First-principles data

1. monoclinic HfSnSe2S2 (Cm, #8): r2SCAN+D3(BJ)-ATM (remark: doubtful: it includes the strain energy of another functional's geometry) ΔE_mix vs. P3m1 HfSnS4 and P3m1 HfSnSe4 3.985 meV atom⁻¹